Zr5AlC2 (space group P-6m2)
functional: HSE06
density of states N(E) averaged over approximately EF ± 0.2 eV: 0.301 states/eV per atom

LaPtBN (space group P4/nmm)
functional: optPBE-vdW
density of states N(E) averaged over approximately EF ± 0.2 eV: 0.335 states/eV per atom

AlRu (space group No. 38)
functional: HSE06
density of states N(E) averaged over approximately EF ± 0.2 eV: 0.512 states/eV per atom

CaCuSb (space group P63/mmc), on the lattice of CaCuAs
functional: PBEsol
density of states N(E) averaged over approximately EF ± 0.2 eV: 0.241 states/eV per atom

Ni2FeMgC (space group No. 123)
functional: MS-PBEl
density of states N(E) averaged over approximately EF ± 0.2 eV: 0.625 states/eV per atom
electron spin polarization in an energy window around EF: 42.12 %
maximum local spin moment: 1.794 μB

Al2PtV (space group No. 123)
functional: r²SCAN+SOC
density of states N(E) averaged over approximately EF ± 0.2 eV: 0.587 states/eV per atom
average electron speed at the Fermi level: 3.691 10⁵ m/s

IrCoZr2La (space group No. 63)
functional: r2SCAN
density of states N(E) averaged over approximately EF ± 0.2 eV: 0.707 states/eV per atom

Zn2TiSi (space group No. 123)
functional: PBEsol
density of states N(E) averaged over approximately EF ± 0.2 eV: 0.302 states/eV per atom
average electron speed at the Fermi level: 6.231 10⁵ m/s
arithmetic mean of the Voigt and Reuss shear moduli: 81.59 GPa
E_VRH: 202.5 GPa
C11: 239.2 GPa
C12: 85.05 GPa

PtScMg (space group No. 63), (001)-plane biaxial strain: -3%
functional: HSE06
density of states N(E) averaged over approximately EF ± 0.2 eV: 0.480 states/eV per atom
strain energy per atom: 19.79 meV/atom
average of the two in-plane principal stresses (tension taken as positive): -6.013 GPa

PtIrMoW (space group No. 47)
functional: HSE06
density of states N(E) averaged over approximately EF ± 0.2 eV: 0.406 states/eV per atom
average electron speed at the Fermi level: 6.399 10⁵ m/s

ZrLiAg (space group P4/nmm)
functional: r²SCAN+SOC
density of states N(E) averaged over approximately EF ± 0.2 eV: 0.346 states/eV per atom

Sc3AgZn3Si2 (space group P-62m)
functional: PBEsol
density of states N(E) averaged over approximately EF ± 0.2 eV: 0.261 states/eV per atom
arithmetic mean of the Voigt and Reuss shear moduli: 67.97 GPa
E_VRH: 168.5 GPa
C11: 182.4 GPa
C12: 54.49 GPa
C13: 78.79 GPa

Ga5N2P2As (space group No. 160)
functional: r²SCAN+SOC
density of states N(E) averaged over approximately EF ± 0.2 eV: 0.050 states/eV per atom

AlCu2Sr2 (space group No. 71), at the lattice parameters of Sr2Zn2Al
functional: PBEsol
density of states N(E) averaged over approximately EF ± 0.2 eV: 0.646 states/eV per atom
directionally averaged bare plasma frequency: 3.900 eV
product of resistivity and electron mean free path, averaged over directions: 16.69 10⁻¹⁶ Ω m²

BAlNP (space group No. 26)
functional: LDA
density of states N(E) averaged over approximately EF ± 0.2 eV: 0.202 states/eV per atom

VRu2Ta2N5 (space group No. 187)
functional: HISS
density of states N(E) averaged over approximately EF ± 0.2 eV: 0.477 states/eV per atom

AlGa2P2As (space group No. 164), at the lattice parameters of In2AlP2As
functional: PBEsol+SOC
density of states N(E) averaged over approximately EF ± 0.2 eV: 0.494 states/eV per atom

InZn2N (space group No. 166)
functional: PBEsol
density of states N(E) averaged over approximately EF ± 0.2 eV: 0.267 states/eV per atom
average electron speed at the Fermi level: 6.096 10⁵ m/s
arithmetic mean of the Voigt and Reuss shear moduli: 38.40 GPa
E_VRH: 99.99 GPa
C11: 164.9 GPa
C12: 70.99 GPa

orthorhombic NiGe (space group Pnma), +3% uniaxial strain along [010]
functional: PBEsol
density of states N(E) averaged over approximately EF ± 0.2 eV: 0.302 states/eV per atom
axial stress under uniaxial loading (tensile positive): 3.210 GPa

MgPd2Ga (space group P63/mmc)
functional: r2SCAN
density of states N(E) averaged over approximately EF ± 0.2 eV: 0.404 states/eV per atom

Ti3Ru (space group Immm), +2% biaxial strain in the (001) plane
functional: LDA
density of states N(E) averaged over approximately EF ± 0.2 eV: 1.176 states/eV per atom
average electron speed at the Fermi level: 2.507 10⁵ m/s

NiLa2C2 (space group No. 139)
functional: PBEsol
density of states N(E) averaged over approximately EF ± 0.2 eV: 1.058 states/eV per atom
arithmetic mean of the Voigt and Reuss shear moduli: 35.40 GPa
E_VRH: 94.94 GPa
C11: 153.6 GPa
C12: 94.31 GPa
C13: 52.56 GPa

In2Se (space group P-3m1), -0.5% biaxial strain in the (11-20) plane
functional: optB86b-vdW
density of states N(E) averaged over approximately EF ± 0.2 eV: 0.299 states/eV per atom
average electron speed at the Fermi level: 8.270 10⁵ m/s
strain energy per atom: 0.306 meV/atom
average of the two in-plane principal stresses (tension taken as positive): -0.317 GPa

GaLiSSe (space group No. 160)
functional: optB88-vdW
density of states N(E) averaged over approximately EF ± 0.2 eV: 0.128 states/eV per atom

Hf2CuSn (space group P4/mmm)
functional: PBEsol
density of states N(E) averaged over approximately EF ± 0.2 eV: 0.787 states/eV per atom
average electron speed at the Fermi level: 3.743 10⁵ m/s
arithmetic mean of the Voigt and Reuss shear moduli: 47.75 GPa
E_VRH: 127.0 GPa
C11: 161.3 GPa
C12: 95.03 GPa

Sc2TiN3 (space group Immm)
functional: AM05
density of states N(E) averaged over approximately EF ± 0.2 eV: 0.240 states/eV per atom

Al2In2AsN3 (space group No. 156)
functional: TASK
density of states N(E) averaged over approximately EF ± 0.2 eV: 0.128 states/eV per atom

Zn2PdMg3 (space group No. 123)
functional: WC
density of states N(E) averaged over approximately EF ± 0.2 eV: 0.284 states/eV per atom
directionally averaged bare plasma frequency: 7.111 eV
unscreened plasma energy in the basal plane: 7.328 eV
c-axis Drude plasma frequency: 6.656 eV
product of resistivity and electron mean free path, averaged over directions: 10.96 10⁻¹⁶ Ω m²
in-plane ρ0 × λ (⊥ c): 10.57 10⁻¹⁶ Ω m²

Sc3Cu2Zn (space group P4/mmm)
functional: r²SCAN+D3(BJ)-ATM
density of states N(E) averaged over approximately EF ± 0.2 eV: 0.623 states/eV per atom

TaHf3O (space group No. 221), +4.5% [110] uniaxial strain
functional: LDA
density of states N(E) averaged over approximately EF ± 0.2 eV: 0.654 states/eV per atom
strain energy per atom: 20.82 meV/atom
axial stress under uniaxial loading (tensile positive): 8.386 GPa

rock-salt ZrC, (110)-plane biaxial strain: +1.5%
functional: LDA
density of states N(E) averaged over approximately EF ± 0.2 eV: 0.153 states/eV per atom
average electron speed at the Fermi level: 5.438 10⁵ m/s
strain energy per atom: 9.211 meV/atom
average of the two in-plane principal stresses (tension taken as positive): 7.631 GPa

TiTa3C2P2 (space group P3m1), on the lattice of TiV3C2P2
functional: HSE03+SOC
density of states N(E) averaged over approximately EF ± 0.2 eV: 0.204 states/eV per atom